| compound | case | method | remark | result |
|---|---|---|---|---|
| gaseous RhH2F⁻ | doublet, anion of: fluorodihydridorhodium | ωB97X-D3(BJ) | - | zero-point energy 0.365 eV |
| gaseous Zn(OH)(acac)⁺ | doublet, cation of: (acetylacetonato)(hydroxo)zinc | ωB97X-D3(BJ) | - | zero-point energy 3.385 eV |
| gaseous WO(NMe2)⁻ | triplet, anion of: (dimethylamido)oxotungsten | ωB97X-D3(BJ) | a ground state's spin is unsure | zero-point energy 2.274 eV |
| gaseous PtCp(OH)⁺ | doublet, cation of: (cyclopentadienyl)(hydroxo)platinum | ωB97X-D3(BJ) | - | zero-point energy 2.677 eV |
| gaseous ZrClI⁺ | doublet, cation of: chloroiodozirconium | ωB97X-D3(BJ) | - | zero-point energy 0.052 eV |
| gaseous NbCl5(AsH3) | name: (arsine)pentachloroniobium | ωB97X-D3(BJ) | - | zero-point energy 0.880 eV |
| gaseous CuH⁻ | doublet, anion of: copper monohydride | ωB97X-D3(BJ) | - | zero-point energy 0.092 eV; harm. freq. 1488 cm^-1 |
| gaseous CrO2F⁻ | triplet, anion of: fluorodioxochromium | ωB97X-D3(BJ) | - | zero-point energy 0.205 eV |
| gaseous RhH(PF3)2⁻ | doublet, anion of: hydridobis(trifluorophosphine)rhodium | ωB97X-D3(BJ) | - | zero-point energy 0.703 eV |
| gaseous GeCl2(OiPr)⁺ | singlet, cation of: dichloro(isopropoxo)germanium | ωB97X-D3(BJ) | the ion is at best metastable | zero-point energy 2.787 eV |
| gaseous TaCl3(NH2) | name: amidotrichlorotantalum | ωB97X-D3(BJ) | - | zero-point energy 0.778 eV; minimum harmonic frequency ω_min 65 cm^-1; highest harmonic frequency 3632 cm^-1 |
| gaseous Ga(NEtMe)2⁺ | singlet, cation of: bis(ethylmethylamido)gallium | ωB97X-D3(BJ) | - | zero-point energy 6.057 eV |